{"compound": "HfPdSn (110) [F-43m] covered by InAs (110) [F-43m]", "method": "r²SCAN+rVV10 with HSE06 band edges", "VBM of InAs relative to HfPdSn [eV]": -0.54, "CBM of InAs relative to HfPdSn [eV]": -0.83}
{"compound": "Pd (001) on a LiTaO₃ (11−20) substrate", "method": "r²SCAN+rVV10", "interfacial separation [Å]": 1.78}
{"compound": "film of CaTiO₃ (010) [Pnma] on ZnSnP₂ (100) [I-42d]", "method": "r²SCAN+rVV10", "ideal work of separation [J m⁻²]": 0.61, "d_min (film–substrate) [Å]": 1.59, "interface dipole (ID) [eV]": -0.62}
{"compound": "film of Pd₄S (110) [P-42₁c] on PbO (100) [Pbcm]", "method": "r²SCAN+rVV10", "d_min (film–substrate) [Å]": 2.36, "interface dipole (ID) [eV]": 1.16}
{"compound": "Pd2Si on GaN(000-1)", "method": "r²SCAN with HSE06 band edges", "remark": "this method failed its lab check", "n-type barrier height [eV]": 1.99, "p-type barrier height [eV]": 1.17}
{"compound": "crystalline Zr₃TiN₄ electrode on a-Al₂O₃, with 2 O/nm² at the interface", "method": "r²SCAN with HSE06 band edges", "remark": "a learned potential made the glass; doubtful", "p-type barrier height [eV]": 4.34}
{"compound": "Ru(0001) on Mg2SiO4(100) (olivine structure)", "method": "r²SCAN+rVV10", "interfacial separation [Å]": 2.28}
{"compound": "NiAl (110) on an YF₃ (111) substrate", "method": "r²SCAN+rVV10 with HSE06 band edges", "n-type barrier height [eV]": 3.53}
{"compound": "TiPt3 on N-terminated diamond(001)", "method": "r²SCAN with HSE06 band edges", "remark": "this method failed its lab check", "n-type barrier height [eV]": 3.61, "p-type barrier height [eV]": 1.68}
{"compound": "AlAs0.4375Sb0.5625/Al0.0625Ga0.9375As0.4375Sb0.5625 on AlAs0.4375Sb0.5625(001)", "method": "HSE06 + spin-orbit coupling", "CBM of Al₀.₀₆₂₅Ga₀.₉₃₇₅As₀.₄₃₇₅Sb₀.₅₆₂₅ relative to AlAs₀.₄₃₇₅Sb₀.₅₆₂₅ [eV]": -0.373, "VBM of AlAs₀.₄₃₇₅Sb₀.₅₆₂₅ relative to Al₀.₀₆₂₅Ga₀.₉₃₇₅As₀.₄₃₇₅Sb₀.₅₆₂₅ [eV]": -0.452, "computed bandgap of AlAs₀.₄₃₇₅Sb₀.₅₆₂₅ [eV]": 1.515, "computed bandgap of Al₀.₀₆₂₅Ga₀.₉₃₇₅As₀.₄₃₇₅Sb₀.₅₆₂₅ [eV]": 0.690}
{"compound": "film of MoS₂ (0001) [P6₃/mmc] on MoTe₂ (0001) [P6₃/mmc]", "method": "r²SCAN+rVV10", "ideal work of separation [J m⁻²]": 0.33, "d_min (film–substrate) [Å]": 3.64, "interface dipole (ID) [eV]": 0.10}
{"compound": "Im-3m V(110) on Immm CsS(101)", "method": "r²SCAN+rVV10 with HSE06 band edges", "remark": "this method failed a lab check: a barrier's change between two metals on one substrate", "n-type barrier height [eV]": 0.28, "p-type barrier height [eV]": 2.43}
{"compound": "Nb2AlC on diamond(110)", "method": "r²SCAN with HSE06 band edges", "remark": "this method failed its lab check", "n-type barrier height [eV]": 4.41, "p-type barrier height [eV]": 0.89}
{"compound": "crystalline Cr₃W electrode on a-Al₂O₃, with 7 O/nm² at the interface", "method": "r²SCAN with HSE06 band edges", "remark": "a learned potential made the glass; doubtful", "p-type barrier height [eV]": 3.513}
{"compound": "MoP₂ (010) [Cmc2₁] contact on KYS₂ (0001) [R-3m]", "method": "r²SCAN+rVV10 with HSE06 band edges", "remark": "this method failed a lab check: a barrier's change between two metals on one substrate", "n-type barrier height [eV]": 2.94, "p-type barrier height [eV]": 0.32}
{"compound": "AlGaAs₂ (110)–Pd₂Si interface", "method": "r²SCAN with HSE06 band edges", "remark": "this method failed a lab check: a barrier's change between two contacts on one III–V crystal; this method failed a lab check: a barrier's change between two nitrides or other such compounds on Si or Ge", "n-type barrier height [eV]": 1.03, "p-type barrier height [eV]": 0.71}
{"compound": "P63/mmc Ti2AlN(0001) on I4/mcm CoSn2(101)", "method": "r²SCAN+rVV10", "ideal work of separation [J m⁻²]": 3.61, "d_min (film–substrate) [Å]": 2.57, "work function difference (Ti₂AlN minus CoSn₂) [eV]": 0.46}
{"compound": "In₃La electrode on a-Al₂O₃", "method": "r²SCAN with HSE06 band edges", "remark": "a learned potential made the glass; doubtful", "p-type barrier height [eV]": 4.649}
{"compound": "TiN(001) on OsB2(110) (ruthenium diboride structure)", "method": "r²SCAN+rVV10", "remark": "this method failed its lab check", "ideal work of separation [J m⁻²]": 2.13, "work of adhesion Wad (at most 2γ_metal) [J m⁻²]": 2.13, "contact angle θ [°]": 79}
{"compound": "P-3m1 HfSe2(0001) on I4/mmm Sr3Ti2O7(001)", "method": "r²SCAN+rVV10 with HSE06 band edges", "VBM of HfSe₂ relative to Sr₃Ti₂O₇ [eV]": -0.18, "CBM of HfSe₂ relative to Sr₃Ti₂O₇ [eV]": -2.64}
{"compound": "film of ScSb (100) [Fm-3m] on BaGeO₃ (001) [P2₁2₁2₁]", "method": "r²SCAN+rVV10", "d_min (film–substrate) [Å]": 2.11, "interface dipole (ID) [eV]": 2.55}
{"compound": "Co₂AlSi₂ (01-11) [P-3m1] contact on Si₃Ge (112) [P-4m2] [diamond structure (110)]", "method": "r²SCAN+rVV10 with HSE06 band edges", "remark": "this method failed a lab check: a barrier's change between two metals on one substrate", "n-type barrier height [eV]": 0.56, "p-type barrier height [eV]": 0.26}
{"compound": "I-4 ZnGa2Te4(100) on P-4m2 InGaAs2(001) [zincblende (100)]", "method": "r²SCAN+rVV10 with HSE06 band edges", "VBM of ZnGa₂Te₄ relative to InGaAs₂ [eV]": -1.46, "CBM of ZnGa₂Te₄ relative to InGaAs₂ [eV]": -0.48}
{"compound": "film of As₂Se₃ (010) [P2₁/c] on BaF₂ (110) [Fm-3m]", "method": "r²SCAN+rVV10", "ideal work of separation [J m⁻²]": 0.37, "d_min (film–substrate) [Å]": 2.83, "interface dipole (ID) [eV]": 0.74}